Simulation summary

Formula	Space group	System	Theory	Remark	Result
ε-FeSi	P213	Sn substituting for Fe, 6.25% Sn	PBEsol+SOC	-	net spin magnetisation per cell 2.005 μB; largest on-site spin moment 0.356 μB; largest absolute orbital contribution to an atom's magnetic moment 0.008 μB
Mg3Zn3S4Se2	P3m1	Sb substituting for Zn (site 2 of 3), 1 in 12	TASK	-	net spin magnetisation per cell 1 μB; largest on-site spin moment 0.340 μB
monoclinic NiWO4 (nickel tungstate)	P2/c	Sb replacing W, 1 in 4	DFT-r2SCAN	not the ground state	net spin magnetisation per cell 7 μB; largest on-site spin moment 1.656 μB
rhombohedral Ba2LaTaO6	R-3	Lu replacing Ta, 1 in 4	DFT-HSE06	doubtful	net spin magnetisation per cell 1.999 μB
trigonal RbIrPoO6	P312	neutral Cu interstitial, 27-atom cell	DFT-r2SCAN	-	net spin magnetisation per cell 5 μB; largest on-site spin moment 0.835 μB
tetragonal ordered Hf0.5Zr0.5O2	I4_1md	neutral missing Zr atom, 48-atom cell	DFT-PBEsol	-	net spin magnetisation per cell 4 μB; largest on-site spin moment 0.622 μB
triclinic Y6RuI10	P-1	neutral O interstitial, 34-atom cell	DFT-HSE06	-	net spin magnetisation per cell 0.000 μB; largest on-site spin moment 0.255 μB
monoclinic BaH2At	Cm	neutral missing At atom (7-fold site), 32-atom cell	BEEF-vdW	-	net spin magnetisation per cell 1 μB; largest on-site spin moment 0.019 μB